DFT results

InGaZnO4 (amorphous, low density, 5.53 g/cm³), O atom (bonded to 2 In and 2 Zn at 1.97 to 2.21 Å), pristine, quenched model 3 by r2SCAN with semicore states (remark: such values missed their lab check; a learned potential made the glass) => nuclear quadrupole coupling constant C_Q of ¹⁷O -1.25 MHz
amorphous In-Ga-Zn oxide (In:Ga:Zn = 5:1:6), O atom (bonded to 3 In and 1 Ga; 3.87 Å from the defect) at an O vacancy holding one H (charge -1; as H on metal; the missing O was bonded to 2 In and 2 Zn; nearest metals Zn at 1.8 Å, In at 2.0 Å, Zn at 2.3 Å, In at 2.7 Å and In at 3.7 Å) by LAK on r2SCAN geometries (remark: such values missed their lab check; a learned potential made the glass; it may ionize in a larger cell; metals trap two of the electrons, and in HSE06 such forms are almost never as stable as charge +1) => nuclear quadrupole coupling constant C_Q of ¹⁷O -1.73 MHz
amorphous Ga2O3, O atom (bonded to 3 Ga; 2.40 Å from the defect) at interstitial H (charge -1; as a hydroxyl; nearest metals Ga at 2.4 Å, Ga at 2.4 Å, Ga at 2.5 Å, Ga at 2.8 Å and Ga at 3.2 Å) by LAK on r2SCAN geometries (remark: such values missed their lab check; a learned potential made the glass; metals trap two of the electrons, and in HSE06 such forms are almost never as stable as charge +1; includes a lasting rearrangement of the glass) => nuclear quadrupole coupling constant C_Q of ¹⁷O 4.60 MHz
non-crystalline Ga-Zn oxide of metal composition Ga:Zn = 1:2, O atom (bonded to 3 Ga and 1 Zn; to 3 Ga without the defect; 2.80 Å from the defect) at interstitial H (charge -1; as H on metal; nearest metals Ga at 1.6 Å, Zn at 1.8 Å, Zn at 2.8 Å, Ga at 2.9 Å and Ga at 2.9 Å) by HSE06 on r2SCAN geometries (remark: such values missed their lab check; a learned potential made the glass; usually not the lowest form at this charge) => nuclear quadrupole coupling constant C_Q of ¹⁷O 2.85 MHz